DFT results

Task: estimate the HSE06 on r2SCAN geometries result for an O atom (bonded to 2 In and 1 Zn; 2.80 Å from the defect) at an O vacancy (charge +2; the missing O was bonded to 3 In; nearest metals In at 2.3 Å, In at 2.5 Å, In at 2.7 Å, In at 3.2 Å and Ga at 3.5 Å) in amorphous InGaZnO4 (cooled at 270 K/ps) (remark: such values missed their lab check; a learned potential made the glass).
Answer: ¹⁷O quadrupolar coupling constant C_Q 3.33 MHz